First-principles data

Within PBEsol, magnesium pyrovanadate (C2/m, #12) is found to have a softest optical mode frequency at q = 0 (negative if unstable) of 74.96 cm⁻¹, an average high-frequency dielectric constant of 4.415 and a static refractive index n(0) averaged over directions of 2.101. Within WC, β-molybdenum digermanide (I4/mmm, #139) is found to have a softest optical mode frequency at q = 0 (negative if unstable) of 190.0 cm⁻¹. Within MACE-MPA-0 (machine-learned potential), Al1 In1 N1 Sb1 (P222_1, #17) is found to have a softest optical mode frequency at q = 0 (negative if unstable) of 31.50 cm⁻¹. indium orthotantalate (C2/m, #12) was studied in PBEsol, where its softest optical mode frequency at q = 0 (negative if unstable) equals 67.65 cm⁻¹, its average high-frequency dielectric constant equals 4.277 and its static refractive index n(0) averaged over directions equals 2.068. Pt2 Ta1 (Cmcm, #63) (applied [001]–[100] shear of +1.5%) was studied in r2SCAN, where its softest optical mode frequency at q = 0 (negative if unstable) equals 50.20 cm⁻¹. Within PET-MAD-S 1.6 (machine-learned potential), Au1 In1 Pd4 (C2/m, #12) (at 3 GPa) is found to have a softest optical mode frequency at q = 0 (negative if unstable) of 96.59 cm⁻¹. C1 N1 Ti3 V1 (Imm2, #44) was studied in r2SCAN, where its softest optical mode frequency at q = 0 (negative if unstable) equals 203.4 cm⁻¹. ordered In1.5Al0.5NAs (Cm, #8) was studied in PBEsol, where its softest optical mode frequency at q = 0 (negative if unstable) equals 38.35 cm⁻¹.